First-principles data

CrFe2AlC (P4/mmm) was studied in SOGGA, where its DOS near EF (about ±0.4 eV) equals 0.931 states/eV per atom, its near-EF spin polarization equals -16.33 % and its largest single-site spin moment (m_max) equals 1.377 μB.
Hf2IrAl3 (R-3m) was studied in SCAN, where its DOS near EF (about ±0.4 eV) equals 0.609 states/eV per atom.
A neutral P vacancy (VP) (site 1 of 3) in Ca2Cu6P5 (I4/mmm, tetragonal) (periodic cell with 26 atoms) was studied in PBEsol, where its DOS near EF (about ±0.4 eV) equals 0.239 states/eV per atom.
A neutral Zn vacancy in Y2ZnAl (Amm2) (24-atom cell) was studied in HSE06, where its DOS near EF (about ±0.4 eV) equals 0.770 states/eV per atom.
WPd7 (I4/mmm, tetragonal) was studied in r2SCAN+SOC, where its DOS near EF (about ±0.4 eV) equals 0.748 states/eV per atom.
SrInB2O6 (R-3, rhombohedral) was studied in LDA, where its DOS near EF (about ±0.4 eV) equals 0.471 states/eV per atom.
Ti2TaGe2 (P4/mbm, tetragonal) was studied in MS2, where its DOS near EF (about ±0.4 eV) equals 0.483 states/eV per atom.
Rh substituting for Al in A15 Nb3Al (Pm-3n) (1 in 8) was studied in r2SCAN+SOC, where its DOS near EF (about ±0.4 eV) equals 1.079 states/eV per atom.
Within SOGGA, neutral H in an interstitial position (H_i) in MgZr2Ti (P4/mmm, tetragonal) (periodic cell with 36 atoms) is found to have a DOS near EF (about ±0.4 eV) of 0.907 states/eV per atom.
Y incorporated on the Sr sublattice (YSr) in SrTi4O8 (R-3m, rhombohedral) (on 1 of 4 sublattice sites) was studied in HISS+SOC, where its DOS near EF (about ±0.4 eV) equals 0.187 states/eV per atom.
Within LDA, Sc2ZrCoCu2Al3 (Amm2) is found to have a DOS near EF (about ±0.4 eV) of 0.873 states/eV per atom.
Mg incorporated on the W sublattice (MgW) in MoPt2-type WPt2 (on 1 of 9 sublattice sites) was studied in PBEsol, where its DOS near EF (about ±0.4 eV) equals 0.520 states/eV per atom.
Within PBEsol, Mn incorporated on the Cu sublattice (MnCu) (3-fold site) in Ca2LaCu4Si4 (C2/m, monoclinic) (on 1 of 12 sublattice sites) is found to have a DOS near EF (about ±0.4 eV) of 0.495 states/eV per atom, a near-EF spin polarization of -4.82 %, a total magnetic moment per cell of 2.743 μB and a largest single-site spin moment (m_max) of 2.811 μB.
Within PBEsol, neutral Cu in an interstitial position (Cu_i) in Sc5SbBi4 (Immm, orthorhombic) (periodic cell with 30 atoms) is found to have a DOS near EF (about ±0.4 eV) of 0.253 states/eV per atom.
Within LAK, a neutral Zr-on-Sb antisite in ZrPd9Sb2 (P4/mmm) (24-atom cell) is found to have a DOS near EF (about ±0.4 eV) of 0.375 states/eV per atom.
Neutral H in an interstitial position (H_i) in SnSb3 (Pmm2, orthorhombic) (periodic cell with 32 atoms) was studied in HSE06, where its DOS near EF (about ±0.4 eV) equals 0.333 states/eV per atom.
Within PBEsol, a neutral Ca vacancy (VCa) in Ca2GaBi4 (I4/mmm, tetragonal) (periodic cell with 28 atoms) is found to have a DOS near EF (about ±0.4 eV) of 0.470 states/eV per atom.
Within HISS, a neutral W vacancy (VW) (site 4 of 4) in TaW4MoN6 (P3m1, trigonal) (periodic cell with 48 atoms) is found to have a DOS near EF (about ±0.4 eV) of 0.423 states/eV per atom.
Within HSE12s, Hg substituting for Zn (next to 2 Au, 6 Mg and 2 Zn) in Mg3Au2Zn4 (C2/m) (1 in 16) is found to have a DOS near EF (about ±0.4 eV) of 0.276 states/eV per atom.
Cd substituting for Ga in AuCu2GaTe4 (I-42m) (1 in 4) was studied in PBEsol, where its DOS near EF (about ±0.4 eV) equals 0.537 states/eV per atom.
WRh2 (Fmmm, orthorhombic) was studied in PBEsol (remark: doubtful: it relaxed to a cell whose proportions differ from the given one's by over 8%), where its DOS near EF (about ±0.4 eV) equals 0.798 states/eV per atom.
Mg incorporated on the In sublattice (MgIn) in fluorite-type AuIn2 (on 1 of 16 sublattice sites) was studied in HSE06 (remark: doubtful), where its DOS near EF (about ±0.4 eV) equals 0.272 states/eV per atom.
A neutral P vacancy (VP) in In2Al2N3P (Pm, monoclinic) (periodic cell with 32 atoms) was studied in HSE06, where its DOS near EF (about ±0.4 eV) equals 0.091 states/eV per atom.
Within r2SCAN+SOC, neutral C in an interstitial position (C_i) in alpha-WP2 (periodic cell with 36 atoms) is found to have a DOS near EF (about ±0.4 eV) of 0.274 states/eV per atom.
Within v2-sregTM, a neutral In-on-Ga antisite in InGa2AlAs4 (C2/m) (32-atom cell) is found to have a DOS near EF (about ±0.4 eV) of 0.354 states/eV per atom.
Sn incorporated on the As sublattice (SnAs) in SrFe2PAs (I4mm, tetragonal) (on 1 of 5 sublattice sites) was studied in SCAN+rVV10, where its DOS near EF (about ±0.4 eV) equals 0.625 states/eV per atom.
Within vdW-DF2, A15 V3Pt (Pm-3n, cubic) is found to have a DOS near EF (about ±0.4 eV) of 1.397 states/eV per atom.
VMoPt14 (P4/mmm) was studied in LDA, where its DOS near EF (about ±0.4 eV) equals 1.047 states/eV per atom, its near-EF spin polarization equals 4.56 % and its largest single-site spin moment (m_max) equals 0.381 μB.
A neutral Hf self-interstitial (Hf_i) in Hf2Se3 (P-31c, trigonal) (periodic cell with 40 atoms) was studied in PBEsol, where its DOS near EF (about ±0.4 eV) equals 0.487 states/eV per atom.
Within HSE03, a neutral Si vacancy (next to 1 Ge, 2 Si and 1 Sn) in Si4GeSn3 (Cmm2) (32-atom cell) is found to have a DOS near EF (about ±0.4 eV) of 0.178 states/eV per atom.
Al5N4As (Cm, monoclinic) was studied in mBEEF, where its DOS near EF (about ±0.4 eV) equals 0.094 states/eV per atom.
Sr2Pt4Ga3As (C222) was studied in HSE06, where its DOS near EF (about ±0.4 eV) equals 0.290 states/eV per atom.